DFT results

| Formula | System | Theory | Remark | ε_xx^∞ (x ⊥ c) | High-frequency dielectric constant parallel to the c axis |
|---|---|---|---|---|---|
| wurtzite-type GaN doped with magnesium on 2.08% of the cation sites and oxygen on 2.08% of the anion sites | stress-free, one quasi-random Ga47MgN47O cell | r²SCAN+rVV10 | this method missed its lab check | 5.34 | 5.49 |